Simulation summary

r2SCAN gives CaYRh4 (space group F-43m) a plasma frequency of 4.54 eV, a rms Fermi velocity of 4.66 ×10⁵ m/s and a resistivity times mean free path of 11.8 ×10⁻¹⁶ Ω m². r2SCAN predicts that trigonal Mn<sub>2</sub>Pd<sub>3</sub>Sb (space group P-3m1, #164) has a plasma frequency of 4.35 eV, a rms Fermi velocity of 5.73 ×10⁵ m/s, a resistivity times mean free path of 15.5 ×10⁻¹⁶ Ω m², a lowest plasma frequency of 3.71 eV, a highest plasma frequency of 4.63 eV and a resistivity times mean free path along best axis of 13.6 ×10⁻¹⁶ Ω m². r2SCAN gives orthorhombic Ca<sub>2</sub>Pt<sub>4</sub>Ga<sub>3</sub> (space group Cmce, #64) a plasma frequency of 3.66 eV, a rms Fermi velocity of 5.32 ×10⁵ m/s, a resistivity times mean free path of 20.8 ×10⁻¹⁶ Ω m², a lowest plasma frequency of 3.60 eV, a highest plasma frequency of 3.75 eV and a resistivity times mean free path along best axis of 19.0 ×10⁻¹⁶ Ω m². r²SCAN+U predicts that rhombohedral PaPu<sub>6</sub>O<sub>12</sub> (space group R-3, #148) has a plasma frequency of 0.26 eV, a rms Fermi velocity of 0.24 ×10⁵ m/s, a resistivity times mean free path of 197 ×10⁻¹⁶ Ω m², a lowest plasma frequency of 0.17 eV, a highest plasma frequency of 0.37 eV and a resistivity times mean free path along best axis of 103 ×10⁻¹⁶ Ω m². r2SCAN gives tetragonal GdOsRhSi<sub>2</sub> (space group I-4m2, #119) a plasma frequency of 4.27 eV, a rms Fermi velocity of 6.08 ×10⁵ m/s, a resistivity times mean free path of 17.2 ×10⁻¹⁶ Ω m², a lowest plasma frequency of 3.73 eV, a highest plasma frequency of 5.17 eV and a resistivity times mean free path along best axis of 11.7 ×10⁻¹⁶ Ω m². r2SCAN predicts that monoclinic Y<sub>6</sub>PtAs<sub>2</sub>S<sub>3</sub> (space group C2/m, #12) has a plasma frequency of 2.61 eV, a rms Fermi velocity of 3.48 ×10⁵ m/s, a resistivity times mean free path of 27.7 ×10⁻¹⁶ Ω m², a lowest plasma frequency of 1.89 eV, a highest plasma frequency of 3.19 eV and a resistivity times mean free path along best axis of 20.6 ×10⁻¹⁶ Ω m². r2SCAN gives Cu2InAl3 (space group P-4m2) a plasma frequency of 7.77 eV, a rms Fermi velocity of 12.2 ×10⁵ m/s, a resistivity times mean free path of 10.3 ×10⁻¹⁶ Ω m², a lowest plasma frequency of 7.31 eV, a highest plasma frequency of 7.99 eV and a resistivity times mean free path along best axis of 9.79 ×10⁻¹⁶ Ω m². r2SCAN predicts that monoclinic Mg<sub>5</sub>In<sub>2</sub>Sn<sub>2</sub> (space group C2/m, #12) has a plasma frequency of 5.56 eV, a rms Fermi velocity of 8.79 ×10⁵ m/s, a resistivity times mean free path of 14.9 ×10⁻¹⁶ Ω m², a lowest plasma frequency of 4.74 eV, a highest plasma frequency of 5.94 eV and a resistivity times mean free path along best axis of 13.1 ×10⁻¹⁶ Ω m². r2SCAN gives La3Au4Si2 (space group C2/m) a plasma frequency of 2.84 eV, a rms Fermi velocity of 4.86 ×10⁵ m/s, a resistivity times mean free path of 33.2 ×10⁻¹⁶ Ω m², a lowest plasma frequency of 2.00 eV, a highest plasma frequency of 3.41 eV and a resistivity times mean free path along best axis of 25.1 ×10⁻¹⁶ Ω m². r2SCAN gives rhombohedral Ca<sub>2</sub>La<sub>2</sub>Rh<sub>3</sub> (space group R-3m, #166) a plasma frequency of 3.30 eV, a rms Fermi velocity of 4.76 ×10⁵ m/s, a resistivity times mean free path of 22.7 ×10⁻¹⁶ Ω m², a lowest plasma frequency of 1.88 eV, a highest plasma frequency of 3.81 eV and a resistivity times mean free path along best axis of 17.4 ×10⁻¹⁶ Ω m². r2SCAN predicts that Ag4Au2In (space group C2/m) has a plasma frequency of 7.16 eV, a rms Fermi velocity of 11.4 ×10⁵ m/s, a resistivity times mean free path of 11.4 ×10⁻¹⁶ Ω m², a lowest plasma frequency of 5.48 eV, a highest plasma frequency of 8.16 eV and a resistivity times mean free path along best axis of 9.02 ×10⁻¹⁶ Ω m². r2SCAN predicts that monoclinic Au<sub>4</sub>InGe (space group C2/m, #12) has a plasma frequency of 4.37 eV, a rms Fermi velocity of 7.15 ×10⁵ m/s, a resistivity times mean free path of 19.5 ×10⁻¹⁶ Ω m², a lowest plasma frequency of 3.42 eV, a highest plasma frequency of 5.14 eV and a resistivity times mean free path along best axis of 14.5 ×10⁻¹⁶ Ω m². r2SCAN gives orthorhombic ZrTaPd<sub>4</sub> (space group Cmmm, #65) a plasma frequency of 4.25 eV, a rms Fermi velocity of 5.98 ×10⁵ m/s, a resistivity times mean free path of 17.1 ×10⁻¹⁶ Ω m², a lowest plasma frequency of 3.81 eV, a highest plasma frequency of 4.54 eV and a resistivity times mean free path along best axis of 15.3 ×10⁻¹⁶ Ω m². r2SCAN predicts that tetragonal ordered Mn<sub>3</sub>Ge<sub>0.5</sub>Si<sub>0.5</sub> (space group P4/mmm, #123) has a plasma frequency of 1.83 eV, a rms Fermi velocity of 1.88 ×10⁵ m/s, a resistivity times mean free path of 30.0 ×10⁻¹⁶ Ω m², a lowest plasma frequency of 1.76 eV, a highest plasma frequency of 1.86 eV and a resistivity times mean free path along best axis of 30.0 ×10⁻¹⁶ Ω m². r2SCAN gives orthorhombic Tm<sub>5</sub>Si<sub>2</sub>Sb<sub>2</sub> (space group Cmce, #64) a plasma frequency of 2.08 eV, a rms Fermi velocity of 2.67 ×10⁵ m/s, a resistivity times mean free path of 33.7 ×10⁻¹⁶ Ω m², a lowest plasma frequency of 1.37 eV, a highest plasma frequency of 2.40 eV and a resistivity times mean free path along best axis of 27.8 ×10⁻¹⁶ Ω m². r²SCAN+rVV10 gives tetragonal Ag<sub>2</sub>MgSbS<sub>4</sub> (space group I-4, #82) a plasma frequency of 0.90 eV, a rms Fermi velocity of 1.63 ×10⁵ m/s, a resistivity times mean free path of 122 ×10⁻¹⁶ Ω m², a lowest plasma frequency of 0.69 eV, a highest plasma frequency of 0.98 eV and a resistivity times mean free path along best axis of 99.6 ×10⁻¹⁶ Ω m².